Calculated properties

Task: estimate the r²SCAN+rVV10 result for the reaction Hf(NMe2)4 → C8H23HfN4* + H* (by C-H scission; Hf(NMe2)4 = tetrakis(dimethylamido)hafnium) at a full inhibitor layer of trichloro(propyl)silane (bound by Si(nPr)Cl3 → SiC3H7Cl2* + Cl*; 2.0 per nm²), less one molecule per cell, on Cu (111), bare (1.48 nm² cell) (remark: the inhibitors move aside, over an unknown barrier).
Answer: Bader charge on the reacting Cu atom in the transition state 0.08 e, Bader charge on the reacting C atom in the transition state 0.56 e and Bader charge on the reacting H atom in the transition state -0.22 e

Q: What does PBEsol + harmonic transition-state theory on rescaled r²SCAN geometries and vibrations give for $\mathrm{C_{i}}$ migration in cubic Ir in Fm$\bar{3}$m (under 1 bar each of CH4 and H2, as if the solution stayed dilute and no compound formed) (remark: the same calculation in r2SCAN missed its lab check on diffusivities)?
A: The log₁₀[Φ/(atoms m⁻¹ s⁻¹)] at 100 °C is -44.2, the log₁₀[Φ/(atoms m⁻¹ s⁻¹)] at 400 °C is -12.1 and the log₁₀[Φ/(atoms m⁻¹ s⁻¹)] at 800 °C is 3.0.

Task: estimate the r²SCAN result for tetragonal (P42/nmc) ZrO2 with Y on 3.12% of the cation sites, Ga on 3.12% of the cation sites and compensating vacancies on 1.56% of the O sites (stress-free, one quasi-random Zr30YGaO63 cell) (remark: not checked against measurements).
Answer: smallest pseudocubic lattice constant 5.096 Å, second-longest pseudocubic lattice parameter 5.099 Å and maximum pseudocubic lattice parameter 5.211 Å

Task: estimate the r²SCAN result for Mn substituting for Ru at the metastable form of the coincidence interface of RuAl(110) with O-terminated α-quartz SiO2(0001) (substituting on the most open Ru site, one solute atom per 1.26 nm², matched at 10:6 surface cells, rotated by 0°, SiO2 strained by 1.1% and -1%) (remark: not checked against measurements; an idealized interface, with no sites tried inside the SiO2; the partner has distorted; the clean interface may be only metastable; the host has moments that may be an artifact; the interface was relaxed in a higher electronic state).
Answer: segregation energy from substitutional solution in the RuAl bulk (negative when the solute is bound) -1.78 eV

Q: What does rev-vdW-DF2 give for the band of the antisymmetric deformation of CH3 bonded to C (2 modes per cell) at the reacting site after the step N-H* + Si(nPr)Cl3 → N-Si(nPr)Cl2* + HCl on β-Si$_3$N$_4$(0001) covered with NH$_2$ (6.0 nm⁻²) and NH (6.0 nm⁻²) (1.5 nm² cell) (remark: such values missed their lab check in r2SCAN+rVV10; the product may have lower forms)?
A: The intensity-weighted average harmonic wavenumber is 1441 cm⁻¹.

Q: What does optB88-vdW//rev-vdW-DF2 give for PO surface species on a TaSi$_2$(10$\bar{1}$2) slab with silicon termination (remark: the same calculation in rev-vdW-DF2 missed its lab check; some starts fell apart, so it may be short-lived)?
A: The formation energy E$_f$ with respect to gaseous H$_2$O, PH$_3$ and H$_2$ is -1.33 eV.

Task: estimate the r²SCAN+rVV10 result for one potassium atom on an unsupported, defect-free monolayer of 1T-ZrS$_2$ (where it lands) (remark: this method missed its lab check).
Answer: d$_⊥$ from the sheet mid-plane 3.71 Å

Q: What does ωB97M-V/SMD//B3LYP-D4 with no outer waters give for the water-solvated [ReO$_3$Cl(H$_2$O)$_2$] complex (distorted octahedral, singlet)?
A: The intrinsic atomic orbital (IAO) charge of the Re atom is 2.10 e, the IAO partial charge on coordinated Cl is -0.54 e, the IAO atomic charge averaged over the oxo O atoms is -0.62 e, the average net charge per water ligand from IAO population analysis is 0.15 e and the highest IAO charge on any H atom is 0.444 e.

Task: estimate the LAK on r²SCAN geometries result for an O atom (bonded to 1 In and 2 Ga; 2.57 Å from the defect) at an O vacancy holding one H (charge -1; as H on metal; the missing O was bonded to 1 In, 2 Ga and 1 Zn; nearest metals Ga at 1.8 Å, In at 2.5 Å, Ga at 2.5 Å, Zn at 2.7 Å and Zn at 2.9 Å) in InGaZnO$_4$ (amorphous, low density, 5.53 g/cm³) (remark: such values missed their lab check; a learned potential made the glass; it may ionize in a larger cell; metals trap two of the electrons, and in HSE06 such forms are almost never as stable as charge +1; includes a lasting rearrangement of the glass).
Answer: ¹⁷O quadrupole coupling constant (C_Q) 5.33 MHz

Q: What does r²SCAN-D4//ωB97X-D3(BJ) give for the gas-phase ion-pair formation e⁻ + SnMe3(OPh) → SnMe3⁺ + OPh⁻ + e⁻ (remark: not checked against measurements)?
A: The thermochemical onset at 0 K is 7.00 eV.

Task: estimate the r²SCAN ΔSCF result for an In atom (neighbours O at 2.07, 2.10, 2.12, 2.13 and 2.15 Å; nearest metal Zn at 3.04 Å) in amorphous In-Zn oxide (In:Zn = 1:5) (defect-free, quenched sample 2) (remark: not checked against measurements; a learned potential made the glass).
Answer: core-electron binding energy shift ΔCEBE of In 3d from the In mean in the defect-free film -0.17 eV

Task: estimate the r²SCAN+rVV10 result for hydroxylated α-Al2O3(0001), with 15.3 bridging OH per nm², after replacing 10.2 OH per nm² by Br (1.37 nm² cell) (remark: a rebuilt layer, which a real surface needn't reach).
Answer: valence band maximum of the slab's upper half relative to vacuum -7.47 eV and conduction band edge of the slab's upper half on the absolute (vacuum) scale -2.87 eV

Task: estimate the harmonic transition-state theory on r²SCAN+rVV10//rev-vdW-DF2 result for the dissociation of adsorbed CCHCH(O)CHCC into adsorbed CCHCH(O)CCC and H on Ru(10$\bar{1}$1) (remark: the same calculation in rev-vdW-DF2 missed its lab check on barriers).
Answer: 200 °C forward rate constant, log10(k/s⁻¹) -1.1, 300 °C forward rate constant, log10(k/s⁻¹) 1.6, 400 °C forward rate constant, log10(k/s⁻¹) 3.4 and log10 of the reverse rate constant in s⁻¹ at 300 °C, per site at unit coverages 2.5

Task: estimate the DD-r²SCAN result for a $\mathrm{Fe_{Ga}}$ center in monoclinic Ga$_2$O$_3$ (on the Ga site with 6 O neighbours at a mean 2.00 Å, net spin 4 μB at charge +1 and 5 μB at charge 0) (remark: the spin is unsure; the carrier changes its orbital on the way; the host also self-traps holes; from an extrapolated curve; such barriers missed their lab check, and real ones can be far lower).
Answer: hole capture barrier E$_b$ (classical, CCD, initial charge state q = 0) 0.00 eV

Task: estimate the r²SCAN ΔSCF on HSE06 geometries result for an O atom (bonded to 2 Ge at 1.73 to 1.74 Å with an angle of 128°; 4.8 Å into the amorphous GeO2 from the interface) in a stack of GeO$_2$/Ge(001) stack (remark: atoms' shifts narrowly missed their lab check; one small model of the interface).
Answer: oxygen 1s binding energy minus its average over the interior of the amorphous GeO$_2$ layer 0.25 eV

Task: estimate the r²SCAN + T-matrix and Boltzmann transport result for interstitial C in wurtzite AlN in P63mc (charge -2, no free-carrier scattering, averaged over directions) (remark: this method missed its lab check on dopants that give free carriers; the defect's scattering is probably a little low).
Answer: κ$_{lat}$(300 K) at a defect concentration of 1×10¹⁷ cm⁻³ 344 W m⁻¹ K⁻¹, lattice thermal conductivity at 300 K for a defect concentration of 1 × 10¹⁸ cm⁻³ 336 W m⁻¹ K⁻¹, lattice thermal conductivity at 300 K for a defect concentration of 1 × 10¹⁹ cm⁻³ 281 W m⁻¹ K⁻¹, lattice thermal conductivity at 300 K for a defect concentration of 1 × 10²⁰ cm⁻³ 142 W m⁻¹ K⁻¹ and lattice thermal conductivity at 300 K for a defect concentration of 1 × 10²¹ cm⁻³ 46.0 W m⁻¹ K⁻¹

Task: estimate the RPBE on r²SCAN+rVV10 geometries result for a shorted capacitor of tetragonal (P4mm) BaTiO3 (001) between Al(001) electrodes (17 cation planes thick, ending in TiO2, fcc Al strained to fit the film, abrupt single-domain model) (remark: the same calculation in HSE06 missed its lab check; carriers spilled into the film in r2SCAN+rVV10, so barriers and fields reflect a pinned band edge, not the interface).
Answer: electron barrier height for polarization directed away from the interface -0.23 eV, n-type SBH (polarization into the interface) -0.22 eV, E$_F$ − E$_V$ at the interface that the polarisation points away from 2.12 eV and depth of the valence-band maximum below the electrode Fermi level (P toward the interface) 2.11 eV

Q: What does LAK on r²SCAN geometries give for an O atom (bonded to 2 In and 1 Ga; 2.99 Å from the defect) at an O vacancy holding two H (charge +2; as one H on metal and a hydroxyl; the missing O was bonded to 1 In and 2 Ga; nearest metals Ga at 1.8 Å, Ga at 1.9 Å, In at 2.4 Å, Ga at 3.4 Å and In at 3.8 Å) in non-crystalline In-Ga oxide of metal composition In:Ga = 1:1 (remark: such values missed their lab check; a learned potential made the glass)?
A: The ¹⁷O quadrupole coupling constant (C_Q) is 5.25 MHz.

Q: What does a collision-limit estimate on CCSD(T)//PBE0-D3(BJ) give for the gas-phase reaction Ag(NMe2) → Ag + NMe2 (remark: not checked against measurements)?
A: The log₁₀ of the upper-bound high-pressure-limit rate coefficient in s⁻¹ at 200 °C is 2.7, the log₁₀ of the upper-bound high-pressure-limit rate coefficient in s⁻¹ at 300 °C is 5.1 and the log₁₀ of the upper-bound high-pressure-limit rate coefficient in s⁻¹ at 400 °C is 6.7.

Q: What does LAK on r²SCAN geometries give for a Ga atom (neighbours O at 1.81, 1.88, 1.88 and 1.91 Å; nearest metal Ga at 3.08 Å; 4.9 Å from the defect) at an O vacancy (charge +1; the missing O was bonded to 3 Ga; nearest metals Ga at 1.7 Å, Ga at 1.9 Å, Ga at 2.6 Å, Zn at 3.4 Å and Ga at 3.4 Å) in amorphous oxide with a metal composition of In:Ga:Zn = 1:4:1 (remark: a learned potential made the glass; this form is never the stable one in HSE06)?
A: The s-orbital spin population in the atom's PAW sphere is 0.001 electrons, the p-projected spin density integrated over the atomic PAW sphere is 0.001 electrons and the local d spin magnetization in the PAW sphere is 0.001 electrons.

Task: estimate the rev-vdW-DF2//r²SCAN+rVV10 result for the reaction Hf* + TMEDA(g) → Hf(TMEDA)* (TMEDA = tetramethylethylenediamine) at a top Hf atom (originally bonded to 5 F and 1 O) on amorphous HfO$_2$ with 6.7 F/nm² (1.19 nm² cell) (remark: not checked against measurements; a state may be metastable; one patch of a glass that a learned potential made; the surface is metastable, as it has a lower form).
Answer: reaction energy of ligand uptake -1.78 eV

Q: What does detailed balance with unit sticking on optB88-vdW//rev-vdW-DF2 give for SiBr$_4$ bound to the Si-terminated (210) face of HfSi (unit cell with b < c < a) (remark: the same calculation in rev-vdW-DF2 missed its lab check on binding energies)?
A: The log10 of the desorption rate constant in s⁻¹ at 200 °C is 6.4, the log10 of the desorption rate constant in s⁻¹ at 300 °C is 8.0 and the log10 of the desorption rate constant in s⁻¹ at 400 °C is 9.2.

Q: What does LAK on r²SCAN geometries give for the metal atom (of those within 4 Å) whose 1s level changes most at interstitial H (charge +1) in amorphous oxide with a metal composition of In:Ga:Zn = 1:1:2 (remark: such values missed their lab check; a learned potential made the glass)?
A: The average absolute value of e²qQ/h (C_Q) for ⁷¹Ga at 7 such sites occupied by gallium is 17.4 MHz, the magnitude of the weakest ⁷¹Ga NMR quadrupolar coupling C_Q among 7 such Ga sites is 7.0 MHz, the maximum absolute ⁷¹Ga quadrupolar coupling constant C_Q among 7 sites where that atom is Ga is 27.8 MHz and the 1σ site-to-site scatter of the unsigned ⁷¹Ga quadrupole coupling C_Q (e²qQ/h) for 7 sites where the atom in question is Ga is 6.6 MHz.

Q: What does CCSD(T)//PBE0-D3(BJ) give for the gas-phase reaction Al(dmap)Cl2 → AlCl2 + dmap (dmap: 1-dimethylamino-2-propoxide) (remark: not checked against measurements)?
A: The molar enthalpy of reaction at 298 K is 618.1 kJ/mol.